Calculated properties

r2SCAN gives Si at the Σ3 [1-10] symmetric tilt grain boundary with (111) boundary plane in bcc W (interstitial, 5.75 solute atoms/nm²) (remark: the solute changed the boundary's structure) a shortest Si-W distance of 2.39 Å, a Bader charge of the Si solute of -0.41 e and an expansion normal to the boundary, relative to the clean one of 0.55 Å.